DFT results

B20-structured CoSi(001) / TiN(111) (Ti-terminated) coincidence interface containing interstitial N, energetically preferred interstitial site, solute coverage of one atom per 1.15 nm², surface unit cells matched 6:15, relative rotation 0°, 1.5% and -2.4% strain on TiN by r2SCAN (remark: not checked against measurements; an idealized interface, with no sites tried inside the TiN; the host has moments that may be an artifact; the interface was relaxed in a higher electronic state) -> energy change on segregation from an interstitial site in bulk CoSi (negative if energetically favourable) -3.70 eV
low quartz (SiO2), vacancy-carbon pair (V_Si–C_Si), charge 0, C1 symmetry, local vibrational mode: the highest of 5, in a phonon gap by RPBE at r²SCAN's lattice (remark: its lab check passed, but had no case like this; may depend on the cell's size and k-points) -> harmonic frequency 975 cm-1